When La3Mg (space group Pm-3m) is calculated with r²SCAN+D3(BJ), the ΔHf is -0.04 eV per atom.

We ran DFT (r2SCAN) on WCu (space group P4/nmm, no. 129) (remark: without LO-TO splitting) and found that its highest phonon wavenumber at q = 0 (without LO–TO splitting) is 225 cm⁻¹.

When a sheet of TiMo3S6Se2 is calculated with MS2 (remark: doubtful), the electron affinity (EA) is 5.87 eV.

We ran DFT (LDA) on V5B2Si (space group I4/mcm, no. 140) (+1.6% equibiaxial strain in (100)) and found that its N(E) within ~0.4 eV of EF is 0.508 states/eV per atom.